Computed values

## ordered CsYS1.5Te0.5 (space group P3m1)
HSE06 hybrid DFT results
unit-cell parameter a: 4.182 Å
cell length c: 16.53 Å
density: 4.426 g/cm^3
nearest-neighbor distance averaged over all atoms: 3.003 Å
shortest nearest-neighbor distance: 2.786 Å

## Pd4RhY5 (space group P4/mmm)
TM results
remark: doubtful: it includes the strain energy of another functional's geometry
formation energy from the elements: -0.78 eV/atom

## Ag2CaSr2 (space group P4/mbm), Eu atom occupying a Sr lattice site (Eu(Sr)), site fraction 1/12
DFT (PBEsol) results
unit-cell parameter a: 8.255 Å
cell length c: 4.553 Å
mean distance between the dopant and its 6 nearest neighbours: 3.279 Å
ΔV_atom/V_atom: -0.701 %

## SnZrHf (space group Pnma), neutral antisite Hf on the Sn sublattice (Hf(Sn)), 24-atom supercell, referenced to the pure elements
HSE06 hybrid DFT results
remark: doubtful: it includes the strain energy of another functional's geometry
formation energy: 1.72 eV

## Pd2Rh (space group I4/mmm)
PBEsol+DMFT results
maximum long-time d-shell magnetic moment in the paramagnetic phase: 0.414 Bohr magnetons
largest instantaneous d-shell moment m_inst: 1.338 Bohr magnetons

## ordered Hf1.5Ti0.5BiP (space group P3m1)
HSE06 hybrid DFT results
electronic density of states near the Fermi level (within about 0.2 eV): 0.233 states/eV per atom

## AgYMg2 (space group Cmcm), neutral interstitial B (B(i)), 32-atom supercell, referenced to the pure elements
r2SCAN+SOC results
remark: doubtful: it includes the strain energy of another functional's geometry
formation energy: 0.97 eV

## (11-20) Ta2CN surface (space group P-6m2), film thickness 5.9 Å
r2SCAN meta-GGA results
surface energy: 2.99 J/m²

## ordered Na0.75Li0.25N3 (space group C2/m)
PET-MAD-S 1.6 (machine-learned potential) results
cell volume per atom: 13.2 Å^3/atom

## cadmium tin diphosphide chalcopyrite, Te atom occupying a Cd lattice site (Te(Cd)), site fraction 1/8
LAK results
remark: doubtful: it includes the strain energy of another functional's geometry
ΔE_sub: 3.05 eV

## (101) Ag4Au5Ge surface (space group P4/mmm), film thickness 11.4 Å
r2SCAN meta-GGA results
electronic density of states near the Fermi level (within about 0.2 eV): 0.314 states/eV per atom

## InSc2YN4 (space group Imma), Pb atom occupying an In lattice site (Pb(In)), site fraction 1/4
BLYP results
calculated electronic gap between occupied and empty levels: 0.000 eV

## In6GaTe4Se3 (space group Cm), neutral Se-on-Te antisite (site 2 of 4), 42-atom cell, from the pure elements
LAK results
remark: doubtful: it includes the strain energy of another functional's geometry
formation energy: -0.59 eV

## (010) RbCO2 surface (space group Pbam), film thickness 22.6 Å
r2SCAN meta-GGA results
WF: 3.88 eV

## dinickel germanide (Ni2Ge) (space group P6_3/mmc), Ta atom occupying a Ge lattice site (Ta(Ge)), with 25% tantalum
r2SCAN meta-GGA results
electronic density of states near the Fermi level (within about 0.4 eV): 0.625 states/eV per atom

## PuCaO4 (space group R-3m), neutral antisite Ca on the Pu sublattice (Ca(Pu)), 24-atom simulation cell
HSE06 hybrid DFT results
net spin magnetization integrated over the cell: 4 Bohr magnetons
maximum atom-resolved spin moment: 1.099 Bohr magnetons

## Ga3Ti7Hf3Sb3 (space group P-62m), neutral Sb vacancy defect (Vac(Sb)), 32-atom simulation cell
HLE17 results
electronic density of states near the Fermi level (within about 0.4 eV): 1.002 states/eV per atom

## (100) Zr4Mg5 surface (space group I4/mmm), film thickness 9.8 Å
DFT-LDA results
remark: doubtful: it includes the strain energy of another functional's geometry
surface energy: 1.14 J/m²

## (100) Pd2Sc2Ca surface (space group P4/mbm), film thickness 11.7 Å
DFT (PBEsol) results
remark: doubtful
electronic density of states near the Fermi level (within about 0.2 eV): 0.918 states/eV per atom

## neptunium(III) bromide (NpBr3) (space group P6_3/m), (0001)-oriented surface, film thickness 4.4 Å
DFT (PBEsol) results
ionization potential: 4.75 eV

## CuRhSr2O6, (100)-oriented slab, thickness of about 10 Å, with substitution of the outermost O by C
HSE06 hybrid DFT results
remark: doubtful: the k-points may have missed a band edge, or a crossing of bands
electron affinity χ: 4.59 eV

## Al2Cu2Ca (space group I4/mmm), Ga atom occupying an Al lattice site (Ga(Al)), site fraction 1/10
PET-OMat-S (machine-learned potential) results
ΔE_sub: 0.01 eV

## Sb2AsS2 (space group C2/m), In substituting for Sb (3-fold site), 1 in 12
SevenNet-l3i5+D3(BJ) (machine-learned potential) results
ΔE_sub: -0.06 eV

## SnNi3 (space group I4/mmm), Pb atom occupying a Sn lattice site (Pb(Sn)), site fraction 1/8
DFT (PBEsol) results
electronic density of states near the Fermi level (within about 0.4 eV): 0.950 states/eV per atom